First-principles data

Within r2SCAN ΔSCF on r2SCAN+rVV10 geometries, a surface Y atom (bonded to 5 O, and to O of the adsorbate; 1.0 Å below the adsorbate-free surface's top heavy atom; one of 3 alike) beside reacted HCOOH (split into CHO2 (on Y) and H (on O)) on bare bixbyite Y2O3(111) (coverage 0.52 per nm²) (remark: its lab check passed, but had no case like this; its calibration, in a metal, may not carry over; other products may be lower; less sure for a transition metal in a compound) is found to have a BE(Y 3d5/2) relative to E_vac of the surface prior to adsorption (single-line experimental calibration) of 161.07 eV.